DFT results

Within r²SCAN on r²SCAN+rVV10 geometries, a free-standing (011) film of 8 cation layers cut from polar orthorhombic (Pca21) ZrO2 (polar axis c, with 3 H2O taken up on each face and 1 × (H⁺ taken off on the positive face and H⁺ added on the negative face) per 38 Å² cell) (remark: not checked against measurements) is found to have a surface energy (mean of both faces, relative to the crystal and free H2O at 0 K) of -0.16 J/m2, an energy relative to the bulk monoclinic (P21/c) phase and free H2O at 0 K of 3.8 meV per cation and an energy of the crystal that it was cut from relative to the bulk monoclinic (P21/c) phase of 50.0 meV per cation.

Within HSE06 on r²SCAN+rVV10 geometries, a free-standing (001) film of 6 cation layers cut from monoclinic (P21/c) HfO2 (with 2 HCl taken up on each face per 26 Å² cell) (remark: not checked against measurements) is found to have a surface energy (mean of both faces, relative to the crystal and free HCl at 0 K) of -0.03 J/m2, an energy relative to the bulk monoclinic (P21/c) phase and free HCl at 0 K of -7.5 meV per cation and an energy change from the bare film (per HCl taken up, negative if favorable) of -1.349 eV.

Within r²SCAN on r²SCAN+rVV10 geometries, a free-standing (001) slab of nonpolar orthorhombic (Pbcn) Hf$_{0.5}$Zr$_{0.5}$O$_{2}$ with 8 cation layers (indexing cell: 5.0 × 5.7 × 5.2 Å, cation order: alternating Hf/Zr planes, adsorbates: none) (remark: not checked against measurements) is found to have a surface energy (mean of both faces) of 1.72 J/m2, an energy relative to the bulk monoclinic (P21/c) phase of 485.2 meV per cation, an energy of the crystal that it was cut from relative to the bulk monoclinic (P21/c) phase of 107.5 meV per cation and a magnitude of the difference between its faces' vacuum levels of 0.00 eV.